Calculated properties

When Tm2S3 [Pnma] is calculated with DFT (r2SCAN), the c-axis hole effective mass is 0.42 m_0, the hole effective mass along the a axis is 0.86 m_0 and the effective hole mass parallel to b is 1.8 m_0.
When NaMn2Cl6 [C2/m] is calculated with hybrid DFT (HSE06), the calculated smallest direct gap is 0.63 eV.
When Mg₂NiO₃ [Immm, orthorhombic] is calculated with r2SCAN+U, the pressure derivative of the band gap is 10.6 meV/GPa, the calculated derivative of the band gap with respect to ln V is -1.91 eV, the calculated V(∂E_g^dir/∂V) is -2.10 eV, the logarithmic volume derivative of the magnetic moment is 0.03 and the bulk modulus (K) is 180 GPa.
When C₁₆H₁₆O₄S [P1̄, triclinic] is calculated with r2SCAN+rVV10, the d_NN(H–O) is 1.01 angstrom, the d_NN(C–H) is 1.08 angstrom, the d_NN(C–O) is 1.23 angstrom, the first-neighbor distance r(C–C) is 1.39 angstrom and the d_NN(O–S) is 1.45 angstrom.
We ran DFT (r2SCAN) on Pd₉In₂Te [P4/mmm, tetragonal] and found that its Pd 4d PDOS at E_F (states/eV/Pd atom) is 0.46, its In 5s PDOS at E_F (states/eV/In atom) is 0.13, its In 5p PDOS at E_F (states/eV/In atom) is 0.11, its Te 5s PDOS at E_F (states/eV/Te atom) is 0.034 and its Te 5p PDOS at E_F (states/eV/Te atom) is 0.61.
When Sn₆Te₅S [C2/m, monoclinic] is calculated with r2SCAN+rVV10, the volume per atom is 30 Å³/atom.
When La₄BiTeSe₂ [P2/m, monoclinic] is calculated with r2SCAN+rVV10, the wavelength of the reflectance dip is 720 nm and the R at the reflectance dip is 19 %.
We ran DFT (r2SCAN) on Ba₂PdGa₃Al₄ [P4̄m2, tetragonal] and found that its mean Ba Bader volume is 25.9 Å3, its mean Pd Bader volume is 27.9 Å3, its mean Ga Bader volume is 27.8 Å3 and its mean Al Bader volume is 15.1 Å3.
We ran DFT (r2SCAN) on Ni₅Pt₆Zn [Cmmm, orthorhombic] and found that its density of states at the Fermi level with spin-orbit coupling is 0.82 per eV per atom and its spin-orbit-corrected cohesive energy E_coh is 4.79 eV atom⁻¹.
When CaLa₂ScSe₄ [P2/m, monoclinic] is calculated with r2SCAN+rVV10, the density of states at the Fermi level is 0.50 per eV per atom.
When InMoF₆ [R3̄, rhombohedral] is calculated with r2SCAN+U, the C15 is 2.3 GPa.
We ran DFT (r2SCAN) on CaYMg₂Au₄ [P4/mmm, tetragonal] and found that its unscreened Drude plasma energy is 6.35 eV, its lowest unscreened intraband plasma energy over electric-field directions is 6.29 eV, its first (lowest) plasmon energy is 11.62 eV, its plasmonic FOM (−Re ε/Im ε) at 633 nm is 2.0, its absorptance averaged over the solar spectrum in the opaque limit is 21 % and its visible transmittance T_vis at a film thickness of 10 nm is 49 %.
We ran DFT (r2SCAN) on ordered In₁.₅Al₀.₅F₃ [Immm, orthorhombic] and found that its calculated smallest direct gap is 3.38 eV.
We ran DFT (r2SCAN) on ThMn12-type LaFe₁₂ and found that its mean La Bader volume is 19.8 Å3 and its mean Fe Bader volume is 13.2 Å3.
When SrMo(BO₃)₂ [R3̄, rhombohedral] is calculated with r2SCAN+U, the Curie temp. is 17 K, the T_MF is 26 K, the Curie–Weiss θ is 26 K, the energy width of the spin-wave spectrum is 10 meV, the magnon stiffness is 21 meV Å² and the micromagnetic exchange stiffness is 0.14 pJ/m.
When Ba4SiAs4 [P-43n] is calculated with r2SCAN+rVV10 shifted to the HSE06 gap, the long-wavelength index of refraction is 2.91, the ε_inf is 8.45, the n(589 nm) is 3.56, the E_onset (direct absorption, α = 1/μm) is 1.64 eV, the calculated optical absorption onset relative to E_g is 0.04 eV and the E_onset (direct absorption, α = 10/μm) is 1.95 eV.
When Fe2TaS3 [P21/m] is calculated with r2SCAN+rVV10, the density of states at the Fermi level with spin-orbit coupling is 0.23 per eV per atom and the spin-orbit-corrected cohesive energy E_coh is 5.14 eV atom⁻¹.
When Ba₃MnTi₂O₉ [P6₃mc, hexagonal] is calculated with r2SCAN+U shifted to the HSE06 gap, the long-wavelength index of refraction is 2.22, the ε_inf is 4.91, the n(589 nm) is 2.30, the Δn(λ → ∞) is 0.012, the optical birefringence at 589 nm is 0.016 and the ν_d is 20.
We ran DFT (r2SCAN) on CaMg₂Au [Cmcm, orthorhombic] and found that its unscreened Drude plasma energy is 4.71 eV, its lowest unscreened intraband plasma energy over electric-field directions is 3.95 eV, its first (lowest) plasmon energy is 9.20 eV, its plasmonic FOM (−Re ε/Im ε) at 633 nm is 0.86, its absorptance averaged over the solar spectrum in the opaque limit is 27 % and its visible transmittance T_vis at a film thickness of 10 nm is 34 %.
When RhPtZn [Pm] is calculated with DFT (r2SCAN), the optical absorption per unit volume of a small spherical particle in water between 400 and 700 nm is 15 μm²/μm³ and the optical absorption per unit volume of a small spherical particle in water between 700 and 1350 nm is 3.0 μm²/μm³.
We ran DFT (r2SCAN) on Sr₆PdPt [R3̄, rhombohedral] and found that its average interband ε₂ between 800 and 2500 nm is 27.
When Fe₅Co [P1̄, triclinic] is calculated with DFT (r2SCAN), the Fe 3d PDOS at E_F (states/eV/Fe atom) is 0.50 and the Co 3d PDOS at E_F (states/eV/Co atom) is 0.26.
We ran DFT (r2SCAN) on ordered Ba₀.₇₅Ca₀.₂₅B₆ [P4/mmm, tetragonal] and found that its ε′(633 nm) is 12 and its imaginary part of the dielectric function at 633 nm is 1.4.
We ran r2SCAN+U+rVV10 on PuVCl5 [P21/m] and found that its net spin moment is 0.0 μB/atom.